Simulation summary

Q: What does r2SCAN+rVV10 give for a C atom (in C6H15HfN2; bonded to 3 H and C; C-C 1.53 Å) of the adsorbed product of the step O-Hf(NEtMe)3* → O-Hf(NEtMe)(NMeCHMe)* + HNEtMe (earlier: Hf(NEtMe)4 binds at O-H and loses NEtMe as HNEtMe) on hydroxylated monoclinic HfO2(-111), with 2.3 terminal OH and 2.3 bridging OH per nm² (coverage 0.76 per nm²) (remark: the product may have lower forms)?
A: The minimum bond distance r_min(C–H) is 1.09 Å, the d_max(C–H) is 1.10 Å and the height above the topmost non-hydrogen atom of the adsorbate-free surface is 2.5 Å.

Q: What does r2SCAN+rVV10 give for a C atom (bonded to 3 H and C; 1.6 Å above the adsorbate-free surface's top heavy atom; one of 2 alike) of intact adsorbed GaEt3 on α-cristobalite SiO2(101) with 4.9 single silanols per nm² (coverage 0.61 per nm²)?
A: The minimum bond distance r_min(C–H) is 1.09 Å, the d_max(C–H) is 1.10 Å and the C–C bond length is 1.53 Å.